Simulation summary

At the rev-vdW-DF2 on r2SCAN+rVV10 geometries level, the reaction Si-Si + H2O → Si-OH + H-Si of one molecule with one Si-Si bond in Si-rich hydrogenated amorphous silicon nitride (a-SiN:H, 13 at.% H, Si52N56H16 supercell) (at one representative 2.5 Å bond, attacked Si coordinated to 3 N and 1 Si, leaving Si coordinated to 3 N and 1 Si at 81°, 109° and 133° to that bond) (remark: the same calculation in r2SCAN+rVV10 missed its lab check on reaction energies; the glass is a bond-switching model; the attacked bond doesn't fully break) shows a reaction energy (from the free gas and the empty glass, negative if favourable) of -0.15 eV.
At the r2SCAN+rVV10 level, a free-standing (-111) film of 5 cation layers cut from monoclinic (P21/c) HfO2 (with 4 HF taken up on each face per 44 Å² cell) (remark: not checked against measurements; sensitive to the arrangement of H; the k-mesh can miss a band edge) shows an ionisation energy (mean of both faces) of 6.73 eV, an electron affinity (mean of both faces) of 2.03 eV and a calculated band gap (counting any surface states) of 4.7 eV.
According to r2SCAN ΔSCF on r2SCAN+rVV10 geometries, an N atom (in a molecule with no bond to the surface; bonded to 2 C; accepting an H bond from O) of intact adsorbed pyridine on amorphous SiO2 with 4.1 OH per nm² (coverage 0.69 per nm²) (remark: not checked against measurements; one small patch, and a learned potential made the glass; the surface is metastable, as it has a lower form) has a core-level N 1s binding-energy shift (relative to N bonded to 2 C in gaseous pyridine) of 0.41 eV, an initial-state part of the N 1s shift (relative to N bonded to 2 C in gaseous pyridine) of 1.27 eV and a final-state (screening) part of the N 1s shift (relative to N bonded to 2 C in gaseous pyridine) of -0.86 eV.
According to HSE06-D3(BJ)//r2SCAN+rVV10, the reaction OH* + AcOH → OAc* + H2O (AcOH = acetic acid) on amorphous MoO3 with an OH density of 4.1 nm⁻², as a model of native Mo oxide (A = 1.46 nm² per cell) (remark: r2SCAN+rVV10 missed its lab check on barriers; a lower path may exist; one patch of a glass that a learned potential made) has an activation barrier (from the adsorbed state) of 0.62 eV and a transition-state energy (relative to the separated reactants) of -0.30 eV.
According to r2SCAN+rVV10, a surface O atom (bonded to 4 Mg, and to Si of the adsorbate; 0.3 Å above the adsorbate-free surface's top heavy atom) beside reacted trisilylamine (rearranged) on bare MgO(100) (coverage 0.71 per nm²) (remark: other products may be lower) has a shortest bond length O-Mg of 2.14 Å, a longest bond length O-Mg of 2.40 Å and a bond length O-Si (to the adsorbate) of 1.68 Å.
At the PBE0-D3(BJ)//ωB97X-D3(BJ) level, dissociative electron attachment to gas-phase MoBr yielding Br⁻ and Mo (remark: not checked against measurements) shows a thermochemical threshold energy at 0 K of -0.06 eV.
According to r2SCAN, V_O near the SiO2/Si(110) interface (depth 3.4 Å from interface 2 into amorphous SiO2, site bonded to 2 Si, EF at VBM(Si), relative to gas-phase O2 molecules) (remark: one site in one model; probably a metastable form; not checked against measurements) has a formation energy (charge +1) of 6.67 eV.
According to detailed balance with unit sticking on rev-vdW-DF2, SiBr(CH3)3_ads on tungsten (110) (remark: this method missed its lab check on binding energies) has a log10 of the desorption rate constant in s⁻¹ (200 °C) of 8.4, a log10 of the desorption rate constant in s⁻¹ (300 °C) of 9.6 and a log10 of the desorption rate constant in s⁻¹ (400 °C) of 10.5.
At the r2SCAN level, a vacancy on the Al sublattice in sapphire (alumina) (spin-polarized, total moment 3 μB at charge state +2 and 2 μB at charge state +1) (remark: the same atoms are lower as another defect; the spin is unsure; this method missed its lab check) shows a transition level above valence band (+2/+1) of 0.11 eV and a transition level below conduction band (+2/+1) of 7.04 eV.
According to LAK on r2SCAN geometries, an O atom (bonded to 3 Ga; 3.57 Å from the defect) at interstitial H (charge -1; as H on metal; nearest metals In at 1.9 Å, In at 2.1 Å, Ga at 3.1 Å, Ga at 3.1 Å and Zn at 3.4 Å) in a-InGaZnO4 (low density, 5.24 g/cc) (remark: such values missed their lab check; a learned potential made the glass; usually not the lowest form at this charge) has a quadrupole coupling C_Q of ¹⁷O of 5.80 MHz.
At the rev-vdW-DF2 level, the reaction SiH4* → SiH3* + H* on Si-terminated tetragonal MoSi2(112) precovered with 12.1 O per nm² (1.24 nm² cell) (remark: this method missed its lab check on clean surfaces' barriers; the surface itself rearranges; the layer has a lower arrangement that the search missed; the barrier may be too high, as the path starts above the reactants' lowest state; the layer rearranges into a higher form than its reference, and a lower one may exist; may include a further rebuilding of the surface) shows an activation barrier from the adsorbed reactant of 1.29 eV and a reverse activation barrier from the separately adsorbed products of 1.44 eV.
According to r2SCAN+rVV10, adsorption structure of SiCl4 on bare, non-hydroxylated β-Mo2N(001) (associative (non-dissociative) adsorption at 0.69 nm⁻²) (remark: this method missed its lab check; partly dissociated, with a bond stretched by over 18%; the surface is metastable, as it has a lower form; at best metastable, as a reacted form is lower in r2SCAN+rVV10) has an adsorption energy (negative if bound) of -2.30 eV.
At the HSE06 ΔSCF level, a Si atom (bonded to 2 O at 1.63 to 1.64 Å and 2 N at 1.71 to 1.75 Å; 3.9 Å from the defect's centre; 1.9 Å into the amorphous Si4O5N2 from the interface) at interstitial H (charge -1; 1.9 Å into the Si from the interface) in a stack of Si4O5N2/Si(001) stack (remark: atoms' shifts narrowly missed their lab check; one small model of the interface; the frozen core made Si's shifts 12% too large in test molecules; includes this model's interface dipole) shows a core-level Si 2p binding-energy shift (relative to the mean line inside the Si without the defect) of 2.56 eV.
According to r2SCAN on r2SCAN+rVV10 geometries, one HF molecule in amorphous SiCN:H with a hydrogen content of 21 at.% (simulation cell Si46N32C26H28) (remark: not checked against measurements; the glass is a bond-switching model; for the intact gas, which may also react with the glass) has a solution energy at the lowest site (from the free gas, negative if bound, median over 5 cells) of -0.60 eV.
According to scalar-relativistic CCSD(T), the isolated neutral Al–Kr diatomic system (lowest-lying state found, classical elastic scattering, repulsive part of the interaction, vs. relative kinetic energy) (remark: not checked against measurements) has a momentum-transfer cross section (at 100 eV) of 3.79 Å², a momentum-transfer cross section (at 300 eV) of 2.05 Å², a momentum-transfer cross section (at 1000 eV) of 1.00 Å² and a momentum-transfer cross section (at 3000 eV) of 0.457 Å².
At the scalar-relativistic r2SCAN level, the isolated neutral Ca–Pd diatomic system (lowest of the calculated electronic states) shows a highest occupied orbital energy (2 Å apart) of -3.93 eV.
According to r2SCAN, a single interstitial Cu atom in a-MgAl2O4 (net charge +2, mean of per-cell minimum-energy sites) (remark: this method missed its lab check; a learned potential made the glass) has a distance from Cu to its nearest atom of 1.95 Å.
At the r2SCAN+rVV10 level, Ca3Hf2O7 in the Ruddlesden-Popper structure ((001) film at -2% biaxial strain, space group Cmc21) (remark: not checked against measurements) shows a strain energy relative to the stress-free cell of 150.0 meV per formula unit and a mean in-plane stress (positive if tensile) of -6.1 GPa.
At the r2SCAN on r2SCAN+rVV10 geometries level, the reaction Ta-N + H2O → Ta-OH + H-N of one molecule with one Ta-N bond in amorphous Ta3N5 (at one 1.93 Å bond picked for a low transition state and for a low product, with the attacked Ta bonded to 6 N, and the leaving N to 2 Ta at an angle of 145° to the bond) (remark: barely checked against measurements; a learned potential made the glass; other bonds change too; probably about 0.2 eV too low, to judge by coupled cluster on molecules; the search is unsure in glasses with a metal; next to no barrier is left with zero-point energy; the attacked bond doesn't fully break) shows an activation barrier (from the molecule's lowest state beside the bond) of 0.05 eV.
According to LDA, wurtzite GaN with Zn on 25% of the cation sites and Nb on 12.5% of the cation sites (stress-free, one quasi-random Ga30Zn12Nb6N48 cell) (remark: the same calculation in r2SCAN+rVV10 missed its lab check) has an optical permittivity perpendicular to c of 6.82 and an optical permittivity along c of 7.32.
According to binary-encounter-Bethe (BEB) theory on Hartree-Fock orbitals with an ωB97M-V threshold, gaseous BF2(OH) (name: difluoro(hydroxy)borane) (remark: not checked against measurements) has an electron-impact ionization rate coefficient (Maxwellian electrons, kT = 2 eV) of 9.7e-18 m³/s, an electron-impact ionization rate coefficient (Maxwellian electrons, kT = 3 eV) of 1.7e-16 m³/s, an electron-impact ionization rate coefficient (Maxwellian electrons, kT = 5 eV) of 2.1e-15 m³/s and an electron-impact ionization rate coefficient (Maxwellian electrons, kT = 10 eV) of 1.8e-14 m³/s.
At the LAK + Boltzmann transport with a constant relaxation time level, hexagonal HfCo6Ge6 (P6/mmm) (structure optimized with r2SCAN) (remark: the same calculation in r2SCAN missed its lab check on Hall coefficients for a constant mean free path; so anisotropic that a polycrystal's value can lie far from the mean) shows an ordinary weak-field Hall coefficient at 295 K (negative if electron-like) (field along a) of 2.18 ×10⁻¹⁰ m³/C, an ordinary weak-field Hall coefficient at 295 K (negative if electron-like) (field along c) of 5.46 ×10⁻¹⁰ m³/C and an ordinary weak-field Hall coefficient at 295 K (negative if electron-like) (averaged over directions) of 3.27 ×10⁻¹⁰ m³/C.
According to HSE06 on r2SCAN geometries (VASP), arsenic on a silicon site at a coherent twin boundary (CTB) on (111) in cubic silicon (Fd-3m) (q = 0, including its carrier, as in heavily doped material) (remark: not checked against measurements; the cell has little or no gap) has a segregation energy (on the site nearest the fault plane, negative if bound) of -0.015 eV and a segregation energy (on the lowest site near the fault, negative if bound) of -0.026 eV.
At the LAK on r2SCAN geometries level, a Zn atom (neighbours O at 1.89, 1.95 and 1.96 Å; nearest metal Ga at 2.94 Å; 3.89 Å from the defect) at an O vacancy (charge +1; the missing O was bonded to 1 Ga and 3 Zn; nearest metals Ga at 1.9 Å, Zn at 2.2 Å, Zn at 2.3 Å, Zn at 2.5 Å and Zn at 3.5 Å) in a-Ga-Zn-O (cation ratio Ga:Zn = 1:2) (remark: a learned potential made the glass; it may ionize in a larger cell; this form is never the stable one in HSE06) shows a net s spin on the atom (in its PAW sphere) of 0.005 electrons, a net p spin on the atom (in its PAW sphere) of 0.002 electrons and a net d spin on the atom (in its PAW sphere) of 0.000 electrons.